Simulation summary

r2SCAN on r2SCAN+rVV10 geometries run on pristine copper (111) substrate, surface Cu atom (bonded to 9 Cu, and to Cl of the adsorbate; 0.1 Å above the adsorbate-free surface's top heavy atom; one of 6 alike) beside reacted GaCl3 (split into ClGa (on Cu) and 2 × Cl (on Cu)), coverage 1.14 per nm² (remark: other products may be lower) finished: Bader charge of Cu (ground state) = 0.14 e, Bader charge of Cu (with the core hole, counting its charge) = 0.63 e, range of the initial-state Cu 2p3/2 shifts over the like atoms (highest less lowest) = 0.08 eV